Simulation summary

1. orthorhombic BaCu2S2, electrons in the conduction band: r²SCAN + spin-orbit coupling highest power factor over relaxation time (300 K) 12 ×10¹⁰ W/(m K² s), highest power factor over relaxation time (600 K) 26 ×10¹⁰ W/(m K² s), highest power factor over relaxation time (900 K) 37 ×10¹⁰ W/(m K² s)
2. β-K2Hg3Ge2S8, electrons in the conduction band: HSE06 + spin-orbit coupling highest power factor over relaxation time (300 K) 2.8 ×10¹⁰ W/(m K² s), highest power factor over relaxation time (600 K) 7.5 ×10¹⁰ W/(m K² s), highest power factor over relaxation time (900 K) 13 ×10¹⁰ W/(m K² s)